r²SCAN+SOC predicts that Sn₂Ag₂LaSr in No. 164 has a formation energy from the elements of -0.6 eV per atom.

Stillinger-Weber (force field) gives Zn₄Cd₂TeSSe₄ in No. 1 a B0 of 66 GPa.

SCAN gives SnPd₂Ag in No. 99 (remark: doubtful: it includes the strain energy of another functional's geometry) a formation energy from the elements of -0.2 eV per atom.

r²SCAN+rVV10 gives InIr₂Sr₂Si in No. 99 a near-Fermi-level density of states (DOS, window half-width ≈ 0.4 eV) of 0.434 states/eV per atom.

LDA+SOC predicts that Fr2NaInF6 in Fm-3m has a calculated band-gap energy of 4.4 eV.

SevenNet-l3i5 (machine-learned potential) gives In5N2PSb2 in Cm a polycrystalline shear wave velocity of 1.691 km/s and a Debye temperature (elastic) of 195.4 K.

DFT (r2SCAN) gives CdKSbCl₆ in No. 149 ((0001) biaxial strain, ε = -2%) a minimum optical phonon frequency ω_min at the Γ point (imaginary modes negative) of 33.43 cm-1, a mean clamped-ion dielectric constant of 3.078, a direction-averaged n(0) of 1.754 and a birefringence (ne − no) of -0.163.

DFT (r2SCAN) gives HgO in R3m a crystallographic density Dx of 10.39 g/cc, a ⟨dNN⟩ of 2.222 Å, a lattice parameter along the a axis of 3.801 Å, a c-axis length of 41.50 Å and a mean distance between the mercury site and the 4 closest atoms of 2.272 Å. As measured, HgO (Pnma) has a density of 11.03 g/cm³ (powder, 300.5 K, yellow form).